Simulation summary

* amorphous oxide with a metal composition of In:Ga:Zn = 2:3:1, Ga atom (neighbours O at 1.82, 1.87 and 1.89 Å; nearest metal Zn at 2.79 Å; 2.0 Å from the defect) with the most spin in its sphere at an O vacancy (charge +1; the missing O was bonded to 1 In and 2 Ga; nearest metals In at 1.4 Å, Ga at 2.0 Å, Ga at 2.4 Å, In at 3.3 Å and Zn at 3.5 Å): LAK on r2SCAN geometries (remark: a learned potential made the glass; this form is never the stable one in HSE06) s-projected atomic spin population (PAW sphere) 0.072 electrons, α minus β p-electron population in the atom's PAW sphere 0.091 electrons, d-projected spin population within the atomic PAW sphere 0.008 electrons
* In-Ga-O in the amorphous phase (In:Ga at. ratio 2:1), O atom (bonded to 2 In and 1 Ga; 2.99 Å from the defect) at an O vacancy (charge +2; the missing O was bonded to 4 In; nearest metals In at 2.3 Å, In at 2.4 Å, In at 2.5 Å, In at 2.8 Å and In at 3.0 Å): LAK on r2SCAN geometries (remark: such values missed their lab check; a learned potential made the glass) NQCC C_Q for ¹⁷O 4.65 MHz